According to PBEsol, B1-phase AlN with Zn occupying 25% and Sn occupying 25% of cation sites (relaxed lattice parameters and positions (zero stress), one Al24Zn12Sn12N48 SQS, no configurational averaging) (remark: the same calculation in r2SCAN+rVV10 missed its lab check) has an energy relative to the wurtzite phase of 386.5 meV per formula unit.

At the r2SCAN level, Sr-Ti codoped zincblende GaN with 25% and 25% of the cations replaced, respectively (relaxed lattice parameters and positions (zero stress), one Ga24Sr12Ti12N48 SQS, no configurational averaging) (remark: not checked against measurements) shows an energy relative to the wurtzite phase of 132.3 meV per formula unit.

At the LDA level, B1-phase ZnO with Li occupying 8.33% and Sc occupying 8.33% of cation sites (relaxed lattice parameters and positions (zero stress), one Zn40Li4Sc4O48 SQS, no configurational averaging) (remark: the same calculation in r2SCAN+rVV10 missed its lab check) shows an energy relative to the wurtzite phase of 86.5 meV per formula unit.

At the r2SCAN+rVV10 level, B1-phase AlN with Ga occupying 12.5% and La occupying 12.5% of cation sites (relaxed lattice parameters and positions (zero stress), one Al36Ga6La6N48 SQS, no configurational averaging) (remark: this method missed its lab check) shows an energy relative to the wurtzite phase of 494.2 meV per formula unit.

According to LDA, zb-BeO:Mg with Mg on 16.7% of cation sites (relaxed lattice parameters and positions (zero stress), one Be40Mg8O48 SQS, no configurational averaging) (remark: not checked against measurements) has an energy relative to the wurtzite phase of 30.4 meV per formula unit.

According to r2SCAN+rVV10, zinc blende AlN with Mg on 25% of the cation sites and Zr on 25% of the cation sites (stress-free, one quasi-random Al24Mg12Zr12N48 cell) (remark: not checked against measurements) has an energy relative to the wurtzite phase of 34.1 meV per formula unit.

At the r2SCAN+rVV10 level, rock salt GaN with Zn on 37.5% of the cation sites and Mo on 12.5% of the cation sites (stress-free, one quasi-random Ga24Zn18Mo6N48 cell) (remark: this method missed its lab check; a structure wasn't relaxed in its final electronic state; a structure has almost no gap, so the k-mesh may be too coarse) shows an energy relative to the wurtzite phase of 493.9 meV per formula unit.

At the r2SCAN+rVV10 level, B1-phase GaN with Li occupying 12.5% and Hf occupying 25% of cation sites (relaxed lattice parameters and positions (zero stress), one Ga30Hf12Li6N48 SQS, no configurational averaging) (remark: this method missed its lab check) shows an energy relative to the wurtzite phase of 270.9 meV per formula unit.

According to r2SCAN+rVV10, layered hexagonal (held flat) ZnS with Cd on 4.17% of the cation sites (stress-free, one quasi-random Zn46Cd2S48 cell) (remark: not checked against measurements) has an energy relative to the wurtzite phase of 342.1 meV per formula unit.

According to PBEsol, planar-constrained layered-hexagonal Zn0.67Mg0.33O:S (S on 4.17% of anion sites) (relaxed lattice parameters and positions (zero stress), one Zn32Mg16O46S2 SQS, no configurational averaging) (remark: not checked against measurements) has an energy relative to the wurtzite phase of 77.6 meV per formula unit.

At the PBEsol level, Li-P codoped zincblende AlN with 16.7% and 16.7% of the cations replaced, respectively (relaxed lattice parameters and positions (zero stress), one Al32Li8P8N48 SQS, no configurational averaging) (remark: not checked against measurements) shows an energy relative to the wurtzite phase of -44.7 meV per formula unit.

According to LDA, B1-phase Zn0.67Mg0.33O with Al occupying 4.17% of the cation sites and 2.08% of the cation sites vacant for charge compensation (relaxed lattice parameters and positions (zero stress), one Zn29Mg16Al2O48 SQS, no configurational averaging) (remark: the same calculation in r2SCAN+rVV10 missed its lab check) has an energy relative to the wurtzite phase of 13.4 meV per formula unit.

According to PBEsol, Be-Si codoped zincblende AlN with 8.33% and 8.33% of the cations replaced, respectively (relaxed lattice parameters and positions (zero stress), one Al40Be4Si4N48 SQS, no configurational averaging) (remark: not checked against measurements) has an energy relative to the wurtzite phase of 16.8 meV per formula unit.

According to HSE06 on r2SCAN+rVV10 geometries, the planar-constrained layered hexagonal phase of Al0.75Sc0.25N with 4.17% of the cations replaced by Ca and 4.17% of the anions by O (relaxed lattice parameters and positions (zero stress), one Al34Sc12Ca2N46O2 SQS, no configurational averaging) (remark: not checked against measurements) has an energy relative to the wurtzite phase of 122.8 meV per formula unit.

At the r2SCAN level, zinc blende GaN with Be on 8.33% of the cation sites and Si on 8.33% of the cation sites (stress-free, one quasi-random Ga40Be4Si4N48 cell) (remark: not checked against measurements) shows an energy relative to the wurtzite phase of -9.4 meV per formula unit.

According to r2SCAN+rVV10, B1-phase Zn0.67Mg0.33O with Zr occupying 2.08% of the cation sites and 2.08% of the cation sites vacant for charge compensation (relaxed lattice parameters and positions (zero stress), one Zn30Mg16ZrO48 SQS, no configurational averaging) (remark: this method missed its lab check) has an energy relative to the wurtzite phase of -17.4 meV per formula unit.

According to LDA, rs-ZnO with 8.33 cation% Co (relaxed lattice parameters and positions (zero stress), one Zn44Co4O48 SQS, no configurational averaging) (remark: the same calculation in r2SCAN+rVV10 missed its lab check; a structure has almost no gap, so the k-mesh may be too coarse) has an energy relative to the wurtzite phase of 198.6 meV per formula unit.

According to LDA, B1-phase AlN with Li occupying 16.7% and Ta occupying 16.7% of cation sites (relaxed lattice parameters and positions (zero stress), one Al32Li8Ta8N48 SQS, no configurational averaging) (remark: the same calculation in r2SCAN+rVV10 missed its lab check) has an energy relative to the wurtzite phase of -98.4 meV per formula unit.

According to r2SCAN, rock salt Al0.75Sc0.25N with Hf on 2.08% of the cation sites and C on 2.08% of the anion sites (stress-free, one quasi-random Al35Sc12HfCN47 cell) (remark: the same calculation in r2SCAN+rVV10 missed its lab check) has an energy relative to the wurtzite phase of 196.8 meV per formula unit.

According to PBEsol, (Li, P) co-doped layered hexagonal AlN with 8.33% Li and 8.33% P on the cation sites, layers held flat (relaxed lattice parameters and positions (zero stress), one Al40Li4P4N48 SQS, no configurational averaging) (remark: not checked against measurements) has an energy relative to the wurtzite phase of 119.9 meV per formula unit.

According to HSE06 on r2SCAN+rVV10 geometries, B1-phase ZnO with Ga occupying 8.33% of the cation sites and 4.17% of the cation sites vacant for charge compensation (relaxed lattice parameters and positions (zero stress), one Zn42Ga4O48 SQS, no configurational averaging) (remark: the same calculation in r2SCAN+rVV10 missed its lab check) has an energy relative to the wurtzite phase of 211.0 meV per formula unit.

At the r2SCAN+rVV10 level, layered hexagonal (held flat) Al0.75Sc0.25N with Ca on 2.08% of the cation sites and O on 2.08% of the anion sites (stress-free, one quasi-random Al35Sc12CaN47O cell) (remark: not checked against measurements) shows an energy relative to the wurtzite phase of 120.8 meV per formula unit.

According to r2SCAN, (Zn, Sn) co-doped layered hexagonal AlN with 8.33% Zn and 8.33% Sn on the cation sites, layers held flat (relaxed lattice parameters and positions (zero stress), one Al40Zn4Sn4N48 SQS, no configurational averaging) (remark: not checked against measurements) has an energy relative to the wurtzite phase of 269.1 meV per formula unit.

At the LDA level, Zn-Ge codoped zincblende GaN with 8.33% and 8.33% of the cations replaced, respectively (relaxed lattice parameters and positions (zero stress), one Ga40Zn4Ge4N48 SQS, no configurational averaging) (remark: not checked against measurements) shows an energy relative to the wurtzite phase of -10.0 meV per formula unit.

At the PBEsol level, zb-ZnO:Mn with Mn on 25% of cation sites (relaxed lattice parameters and positions (zero stress), one Zn36Mn12O48 SQS, no configurational averaging) (remark: not checked against measurements; an electronic state is unsure; a structure has almost no gap, so the k-mesh may be too coarse) shows an energy relative to the wurtzite phase of 10.0 meV per formula unit.

According to LDA, B1-phase AlN with Mg occupying 8.33% and Ge occupying 8.33% of cation sites (relaxed lattice parameters and positions (zero stress), one Al40Mg4Ge4N48 SQS, no configurational averaging) (remark: the same calculation in r2SCAN+rVV10 missed its lab check) has an energy relative to the wurtzite phase of 208.7 meV per formula unit.

According to r2SCAN+rVV10, B-Y codoped zincblende AlN with 4.17% and 4.17% of the cations replaced, respectively (relaxed lattice parameters and positions (zero stress), one Al44B2Y2N48 SQS, no configurational averaging) (remark: not checked against measurements) has an energy relative to the wurtzite phase of 55.0 meV per formula unit.

According to LDA, B1-phase AlN with Li occupying 8.33% and Si occupying 16.7% of cation sites (relaxed lattice parameters and positions (zero stress), one Al36Si8Li4N48 SQS, no configurational averaging) (remark: the same calculation in r2SCAN+rVV10 missed its lab check) has an energy relative to the wurtzite phase of 229.5 meV per formula unit.

According to HSE06 on r2SCAN+rVV10 geometries, Sr-Ge codoped zincblende AlN with 25% and 25% of the cations replaced, respectively (relaxed lattice parameters and positions (zero stress), one Al24Sr12Ge12N48 SQS, no configurational averaging) (remark: not checked against measurements) has an energy relative to the wurtzite phase of 128.9 meV per formula unit.

At the HSE06 on r2SCAN+rVV10 geometries level, Li-Y codoped zincblende ZnO with 8.33% and 8.33% of the cations replaced, respectively (relaxed lattice parameters and positions (zero stress), one Zn40Li4Y4O48 SQS, no configurational averaging) (remark: not checked against measurements) shows an energy relative to the wurtzite phase of 23.1 meV per formula unit.

According to r2SCAN, NaCl-type Zn0.67Mg0.33O with lithium substituting for 4.17% of the cations and charge-balancing vacancies at 2.08% of the oxygen positions (relaxed lattice parameters and positions (zero stress), one Zn30Mg16Li2O47 SQS, no configurational averaging) (remark: the same calculation in r2SCAN+rVV10 missed its lab check) has an energy relative to the wurtzite phase of 33.4 meV per formula unit.

According to PBEsol, Li-Al codoped zincblende ZnO with 8.33% and 8.33% of the cations replaced, respectively (relaxed lattice parameters and positions (zero stress), one Zn40Li4Al4O48 SQS, no configurational averaging) (remark: not checked against measurements) has an energy relative to the wurtzite phase of -4.2 meV per formula unit.